Calculated properties

We ran r²SCAN molecular dynamics on the recoil ejection of Ti from the surface of bare C54-TiSi2(001) (kick along the outward normal to the Ti atom, which has 2 Ti-Ti and 8 Ti-Si bonds to the surface and lies 0.07 Å below the highest atom, 1.57 nm² cell at 0 K, one trajectory after a recoil of 7.239 eV) and found that its magnetic moment within the Ti's atomic spheres (at 103.02 fs) is 2.38 μB and its magnetic moment within the Ti's atomic spheres (at 130.84 fs) is 2.43 μB.